Calculated properties

Compound; Case; Theory; Remark; Segregation energy from a substitutional site in bulk Mo (negative if bound) [eV]
Ga solute atom at the Σ9 (221) symmetric tilt grain boundary about the [1-10] axis in body-centred cubic Mo; substituted for Mo where the boundary is most open, one solute atom per 0.89 nm² of grain boundary; DFT (r2SCAN); this method missed its lab check; -0.31